DFT results

crystal	space group	method	450 nm reflectance [%]	550 nm reflectance [%]	633 nm reflectance [%]	650 nm reflectance [%]
Au₃Ge₂Sr₃	Cmcm, #63	DFT-r2SCAN	45	54	53	53
MgTiCoNi	F-43m	DFT-r2SCAN	51	54	57	56
BaCuMg₂	Cmcm, #63	DFT-r2SCAN	67	63	57	57
Au₆CaSn₄Sr₃	R3̄m, #166	DFT-r2SCAN	58	58	56	55